Relaxed structures from a DFT study of a Ga vacancy near the interface of SiO2 on the polar faces of GaN

They can include metastable forms and reference structures, such as a clean host or a free molecule. Learned potentials proposed many of the starting structures, and made any amorphous part.

A periodic cell (Ga157H12N150O146Si66, charge -3), relaxed in HSE06:
531
Lattice="11.0371 11.4701 0 -11.9201 11.4701 0 0.483 -0.349 25.1699" pbc="T T T"
N 2.302 8.874 0.422
N -3.017 7.232 0.506
N -9.174 8.872 0.454
N -3.459 18.702 0.51
N -6.88 11.136 0.623
N 4.595 11.139 0.592
N -2.095 4.209 0.693
N 3.227 5.754 0.704
N 0.12 6.503 0.711
N -6.064 8.036 0.7
N 5.414 8.038 0.676
N -2.537 15.677 0.701
N -5.668 16.372 0.738
N 5.808 16.377 0.739
N 2.782 17.227 0.724
N -0.324 17.972 0.73
N 1.014 3.493 0.847
N -0.767 9.59 0.821
N -3.756 10.373 0.847
N 7.724 10.38 0.836
N 1.449 11.955 0.839
N -1.205 21.06 0.829
N -1.161 1.215 0.904
N -10.026 11.954 0.863
N -1.607 12.683 0.911
N -4.719 13.417 0.906
N 6.758 13.424 0.882
N 0.567 14.964 0.858
N -7.804 14.213 0.967
N 3.668 14.217 0.957
Ga -7.403 9.372 1.241
Ga 4.075 9.372 1.217
Ga -3.462 5.458 1.265
Ga 1.885 7.084 1.262
Ga -1.217 7.761 1.259
Ga -4.275 8.57 1.339
Ga 7.197 8.574 1.331
Ga -10.451 10.114 1.342
Ga 1.032 10.112 1.319
Ga -3.905 16.929 1.274
Ga 1.437 18.555 1.284
Ga -1.665 19.233 1.27
Ga -2.5 2.458 1.436
Ga 2.769 4.019 1.439
Ga -0.351 4.763 1.367
Ga 5.001 6.228 1.37
Ga -5.156 11.608 1.407
Ga 6.318 11.611 1.379
Ga -8.196 12.381 1.376
Ga 3.279 12.376 1.353
Ga 2.321 15.488 1.446
Ga -0.8 16.233 1.382
Ga 4.558 17.695 1.381
Ga 0.566 1.732 1.509
Ga -2.021 10.912 1.501
Ga 9.457 10.914 1.496
Ga 0.124 13.196 1.507
Ga -2.943 13.929 1.452
Ga -6.037 14.682 1.534
Ga 5.439 14.679 1.519
N -3.419 5.523 3.247
N 1.898 7.07 3.224
N -1.228 7.801 3.236
N -7.387 9.344 3.231
N 4.092 9.342 3.193
N -3.856 16.989 3.245
N -1.667 19.274 3.243
N -0.33 4.749 3.313
N -6.493 6.283 3.314
N 4.99 6.279 3.292
N -4.288 8.562 3.283
N 7.192 8.559 3.263
N -10.456 10.096 3.294
N 1.021 10.096 3.267
N 6.311 11.622 3.319
N -8.236 12.389 3.342
N 3.236 12.387 3.315
N -0.775 16.221 3.33
N 1.455 18.544 3.255
N 0.586 1.707 3.418
N -2.525 2.467 3.377
N 2.771 4 3.359
N -2.062 10.871 3.416
N 9.422 10.873 3.407
N -5.165 11.616 3.357
N 0.142 13.173 3.419
N -2.966 13.933 3.394
N -6.048 14.685 3.436
N 5.429 14.69 3.424
N 2.324 15.476 3.372
Ga 3.222 5.798 3.948
Ga 0.128 6.549 3.904
Ga -2.968 7.286 3.941
Ga -6.063 8.076 3.935
Ga 5.413 8.072 3.937
Ga -9.131 8.84 3.947
Ga 2.355 8.836 3.926
Ga -0.328 18.024 3.922
Ga -3.417 18.756 3.948
Ga -1.19 1.197 4.025
Ga 1.008 3.504 4.005
Ga -2.1 4.267 3.963
Ga -5.161 5.022 3.981
Ga -0.733 9.565 3.951
Ga -3.839 10.341 3.986
Ga 7.631 10.34 3.964
Ga -6.932 11.108 3.979
Ga 4.548 11.098 3.953
Ga -10.006 11.879 3.976
Ga 1.475 11.868 3.966
Ga -1.632 12.665 4.035
Ga -4.728 13.402 4.03
Ga 6.75 13.393 4.004
Ga -7.829 14.186 4.021
Ga 3.647 14.171 3.997
Ga 0.556 14.969 4.009
Ga -2.551 15.738 3.982
Ga -5.602 16.497 3.99
Ga 2.772 17.271 3.957
Ga -1.186 21.035 3.965
N 1.006 3.49 5.925
N -2.106 4.275 5.904
N -5.173 5.032 5.92
N 3.226 5.787 5.862
N 0.125 6.545 5.862
N -2.974 7.302 5.895
N -6.051 8.078 5.899
N 5.425 8.07 5.867
N -9.126 8.848 5.901
N 2.349 8.842 5.855
N -0.736 9.578 5.891
N -3.84 10.345 5.932
N 7.633 10.359 5.884
N -6.93 11.115 5.934
N 4.556 11.119 5.883
N -10.018 11.884 5.918
N 1.459 11.872 5.907
N 6.738 13.419 5.927
N 3.645 14.191 5.931
N 0.558 14.957 5.935
N -2.542 15.73 5.923
N -5.596 16.49 5.906
N 2.785 17.271 5.895
N -0.316 18.024 5.882
N -3.405 18.759 5.882
N -1.176 21.051 5.909
N -1.188 1.196 5.957
N -1.63 12.651 5.971
N -4.737 13.409 5.957
N -7.831 14.197 5.96
Ga -2.538 2.479 6.532
Ga -0.323 4.759 6.528
Ga 1.924 7.059 6.497
Ga -1.201 7.81 6.536
Ga 9.389 10.848 6.542
Ga 3.23 12.373 6.542
Ga 5.424 14.709 6.549
Ga 2.325 15.49 6.537
Ga -0.776 16.237 6.538
Ga 1.451 18.532 6.529
Ga 0.596 1.705 6.569
Ga 2.765 4.044 6.58
Ga -3.422 5.534 6.591
Ga -6.493 6.298 6.575
Ga 4.994 6.303 6.625
Ga -4.286 8.57 6.578
Ga 7.171 8.571 6.606
Ga -7.366 9.338 6.584
Ga 4.128 9.322 6.618
Ga -10.462 10.113 6.567
Ga 1.032 10.086 6.562
Ga -2.058 10.839 6.56
Ga -5.158 11.627 6.584
Ga 6.316 11.616 6.553
Ga -8.263 12.405 6.567
Ga 0.158 13.154 6.567
Ga -2.973 13.941 6.562
Ga -6.049 14.734 6.593
Ga -3.872 17.009 6.606
Ga -1.672 19.284 6.573
N 1.92 7.053 8.411
N 7.341 8.638 8.445
N 0.609 1.695 8.519
N 2.7 4.018 8.506
N -0.343 4.737 8.463
N -3.449 5.536 8.55
N 4.952 6.112 8.46
N -6.485 6.299 8.535
N -1.222 7.809 8.482
N -4.28 8.571 8.539
N 3.988 9.473 8.471
N -10.441 10.131 8.53
N 0.97 10.111 8.514
N -2.057 10.83 8.506
N 9.44 10.889 8.47
N -5.147 11.614 8.533
N 6.332 11.654 8.492
N -8.268 12.404 8.511
N 3.207 12.447 8.474
N 0.169 13.154 8.524
N -2.973 13.924 8.488
N 8.48 13.965 8.452
N -6.037 14.682 8.528
N 5.416 14.735 8.49
N 2.304 15.528 8.464
N -0.772 16.222 8.474
N 1.476 18.537 8.463
N -1.625 19.287 8.529
N -7.351 9.335 8.555
N -3.868 16.985 8.56
Ga -1.211 1.215 9.004
Ga 0.178 6.54 8.992
Ga 3.62 14.233 9.04
Ga -2.103 4.249 9.12
Ga 2.359 8.819 9.084
Ga 7.647 10.32 9.135
Ga 4.551 11.133 9.069
Ga -6.93 11.163 9.122
Ga -1.642 12.645 9.051
Ga 6.727 13.432 9.117
Ga -7.85 14.253 9.063
Ga 0.563 14.974 9.108
Ga -2.544 15.709 9.145
Ga -0.291 18.008 9.06
Ga 1.885 20.296 9.145
Ga -1.185 21.091 9.121
Ga 0.984 3.489 9.177
Ga 3.278 5.825 9.176
Ga -2.961 7.301 9.201
Ga -6.015 8.048 9.211
Ga -0.732 9.556 9.2
Ga -3.806 10.353 9.184
Ga 1.505 11.849 9.153
Ga -10.004 11.903 9.215
Ga -4.737 13.426 9.157
Ga -5.677 16.529 9.246
Ga 5.828 16.477 9.239
Ga 2.778 17.275 9.176
Ga -3.512 18.805 9.169
N 0.229 6.527 10.857
N 9.795 12.707 10.882
N 3.566 14.244 10.924
N 2.389 8.806 11.023
N 4.559 11.15 11.048
N -1.621 12.64 10.96
N -7.906 14.261 10.953
N -0.288 18.019 10.977
N -2.121 4.238 11.054
N 3.256 5.78 11.117
N -9.114 8.825 11.094
N -3.735 10.374 11.125
N 7.743 10.386 11.089
N -6.944 11.172 11.095
N -4.759 13.417 11.111
N 6.694 13.446 11.069
N 0.526 14.953 11.081
N -2.532 15.653 11.071
N 2.772 17.272 11.097
N 0.906 3.455 11.197
N -2.966 7.287 11.183
N -6 8.068 11.235
N -0.665 9.481 11.209
N 1.525 11.872 11.241
N -3.418 18.77 11.182
N -1.115 21.079 11.151
Ga 4.216 9.261 11.282
N -9.978 11.911 11.286
N -5.659 16.444 11.289
N 5.773 16.449 11.257
Ga 0.123 13.133 11.436
Ga -1.629 19.266 11.395
Ga -7.353 9.367 11.459
Ga -0.364 4.862 11.589
Ga -1.109 7.614 11.642
Ga 9.501 10.96 11.643
Ga 0.442 1.613 11.663
Ga 1.933 7.033 11.748
N 5.494 8.069 11.672
Ga -1.926 10.868 11.73
Ga -5.119 11.631 11.722
Ga 6.351 11.619 11.656
Ga 3.348 12.496 11.665
Ga -8.155 12.555 11.723
Ga -2.962 13.874 11.723
Ga 8.48 13.919 11.653
Ga -6.163 14.624 11.707
Ga 5.289 14.595 11.707
Ga -0.793 16.262 11.659
Ga 2.735 4.04 11.787
Ga -3.453 5.467 11.77
Ga 2.301 15.485 11.753
Ga -3.852 16.935 11.772
Ga 1.431 18.496 11.816
Ga -4.207 8.634 11.895
Ga 7.24 8.649 11.938
Ga 1.138 10.01 11.874
Ga -10.388 10.076 11.9
Ga 4.947 6.309 12.027
Ga 4.459 17.754 11.958
O -0.845 6.049 13.057
O 10.476 11.787 13.168
O -7.015 13.515 13.202
O 4.417 13.528 13.188
H 2.67 3.909 13.318
H 1.669 6.961 13.26
O -1.211 11.406 13.347
H 2.266 15.398 13.279
H 1.278 18.444 13.33
O -5.383 11.203 13.433
O 6.279 11.407 13.425
O 8.57 13.564 13.429
O -0.824 16.754 13.397
O -2.969 13.368 13.468
O -3.5 16.754 13.526
O -3.276 5.273 13.561
O 1.492 9.724 13.63
O -4.093 8.922 13.701
O 7.641 9.101 13.687
O 0.957 21.175 13.651
O 4.29 17.822 13.792
O 4.765 6.154 13.884
Si -1.862 5.581 14.239
Si 9.402 12.458 14.245
Si -2.196 12.242 14.331
Si -2.119 16.783 14.331
Si -4.522 10.301 14.445
Si 7.131 10.456 14.392
Si -6.933 13.862 14.804
Si 4.457 13.88 14.788
O 3.2 8.039 14.937
Si -9.172 9.444 14.936
Si 2.389 9.437 14.916
O 8.479 11.282 14.86
O -5.752 14.984 14.922
O 5.556 15.092 14.889
O -1.292 4.297 15.015
O -8.056 10.629 14.976
O 3.52 10.608 14.977
O -3.226 11.147 14.965
O 2.681 19.519 14.957
Si 3.418 18.089 15.122
Si 3.941 6.62 15.169
O -1.906 6.831 15.271
O -8.363 14.416 15.315
O 2.995 14.358 15.299
O -2.042 15.523 15.333
O 2.287 16.914 15.31
O -2.127 18.122 15.289
O -0.82 1.712 15.438
O 2.773 5.505 15.47
O -1.34 12.975 15.508
O -5.542 10.116 15.709
O 6.108 10.263 15.66
O -6.551 12.602 15.734
O 4.92 12.66 15.73
O 1.013 3.5 15.758
O 0.448 14.894 15.765
Si 4.729 11.059 15.948
Si 1.964 15.446 15.915
Si -0.556 3.219 15.953
Si 2.528 4.001 15.977
O -4.161 5.813 16.03
Si -6.849 11.029 15.981
O -4.441 17.17 16.05
Si -1.091 14.473 16.073
Si -5.078 15.67 16.225
Si 6.307 15.747 16.162
O 1.489 9.492 16.26
O 1.02 20.973 16.298
Si -3.008 6.909 16.431
Si -3.268 18.263 16.415
O -6.758 6.687 16.544
O 4.821 6.759 16.581
O 8.273 8.368 16.633
O -3.35 8.478 16.688
O 7.457 14.743 16.675
O -1.025 9.814 16.861
O -4.063 14.61 16.892
O -1.45 21.328 16.905
O 5.185 15.847 17.333
O -6.283 15.867 17.297
O -1.141 3.311 17.483
Si 0.465 9.538 17.472
Si 8.991 9.546 17.489
Si -2.501 9.604 17.501
O -7.333 10.785 17.506
O 4.257 10.766 17.473
O 2.173 15.551 17.496
Si 0.023 21.035 17.528
O 2.708 3.982 17.566
O -1.568 14.517 17.648
O 8.03 10.833 17.689
O -2.403 6.404 17.847
O -3.401 10.924 17.758
Si 5.307 5.88 17.864
Si 4.802 17.335 17.861
O -2.735 17.822 17.886
Si -2.677 3.147 18.021
Si -3.11 14.532 18.199
O 0.508 8.13 18.302
O 0.068 19.626 18.348
O -10.561 10.776 18.526
O 0.883 10.753 18.485
O 6.651 6.345 18.697
O -4.904 6.37 18.698
O 8.109 13.207 18.755
Si 2.781 4.806 18.929
O 4.106 5.744 18.942
Si 2.277 16.285 18.905
O 3.606 17.216 18.939
O -2.133 9.119 19.01
O 9.337 9.116 19.021
Si -7.102 11.249 19.034
Si 4.415 11.252 19.001
Si 7.536 11.712 18.97
O -3.424 13.197 19.039
O -3.148 4.292 19.083
O 1.485 5.756 19.137
Si -3.366 5.903 19.05
Si -3.963 11.685 19.087
Si -3.737 17.365 19.076
O -5.552 11.63 19.192
O 5.952 11.706 19.172
O 3.525 12.588 19.247
O -3.506 15.762 19.191
O 0.996 17.233 19.184
O -7.946 12.61 19.3
Si 0.994 7.235 19.563
Si 0.541 18.725 19.608
O 2.398 15.066 19.938
O 2.862 3.629 20.016
O -7.522 10.016 20.02
O 3.981 10.019 19.988
Si 0.715 11.269 20.016
Si -10.748 11.287 20.058
O 2.27 7.971 20.226
O 1.643 1.342 20.323
Si 9.411 10.059 20.34
O 8.129 11.033 20.324
O 1.192 12.794 20.274
Si -8.811 13.539 20.315
Si 2.659 13.515 20.263
O 1.829 19.438 20.268
O -2.873 6.553 20.44
Si -2.06 10.023 20.355
O -3.388 10.931 20.408
O -0.831 11.068 20.419
O 10.66 11.077 20.429
O -3.303 18.062 20.461
O -0.237 7.026 20.624
O -0.681 18.558 20.674
Si 2.836 9.321 20.915
Si -8.652 9.32 20.957
O 1.608 10.365 21.005
O -9.877 10.37 21.055
Si -1.693 7.286 21.277
Si -2.146 18.809 21.304
O -1.93 8.876 21.463
O -2.421 20.398 21.474
O 3.512 13.632 21.628
O -7.962 13.64 21.68
O 4.903 11.51 22.344
O 3.225 8.91 22.442
O -6.561 11.509 22.362
O -8.248 8.914 22.479
O -1.836 6.725 22.814
Si -7.08 12.947 22.819
Si 4.384 12.951 22.788
O -2.262 18.227 22.834
O -5.742 8.972 23.425
O 5.729 8.97 23.395
O 4.934 4.497 23.491
O -0.413 4.61 23.536
O 2.342 5.067 23.548
O 1.118 7.664 23.515
O 5.592 13.734 23.536
O 4.485 15.975 23.503
O -0.854 16.081 23.546
O 0.682 19.133 23.542
O -1.668 2.248 23.606
O -3.115 4.405 23.627
O -5.875 13.726 23.572
O -2.122 13.721 23.613
O -3.551 15.887 23.631
O 1.896 16.539 23.567
O 1.136 1.19 23.742
O -4.497 6.586 23.664
O 6.984 6.582 23.654
O 0.679 12.666 23.733
O 4.287 6.926 23.796
O -3.137 8.656 23.812
Si 2.292 8.711 23.776
O 8.325 8.655 23.821
Ga -5.869 10.709 23.81
O -1.567 10.673 23.83
Ga 5.607 10.707 23.785
O 9.914 10.671 23.825
O -4.127 11.234 23.819
O 7.352 11.232 23.796
O 3.843 18.401 23.821
Si 1.853 20.178 23.809
Ga 0.776 5.909 23.931
Si -2.944 7.072 23.94
O -9.81 10.214 23.885
O 1.674 10.223 23.852
O 3.25 12.539 23.935
Ga 0.327 17.38 23.948
Si -3.388 18.543 23.95
Si -1.679 3.783 24.044
O -8.211 12.514 23.965
Ga -5.311 15.49 23.97
Ga 6.162 15.486 23.963
Ga -0.611 0.907 24.11
Si 3.79 5.4 24.084
Si -5.735 7.575 24.106
Si 5.744 7.575 24.085
Ga -1.063 12.381 24.114
Si -2.122 15.256 24.052
Si 3.342 16.875 24.103
Si 8.451 10.185 24.246
Si -3.027 10.183 24.254
Si -9.594 11.759 24.28
Si 1.876 11.767 24.257
H 1.505 3.085 24.996
H -0.344 9.362 24.978
H 7.218 13.04 25.029
H 1.057 14.562 25.007
H -0.771 20.828 24.984
H -4.263 13.03 25.052
H -7.241 13.877 25.124
H 4.218 13.888 25.113
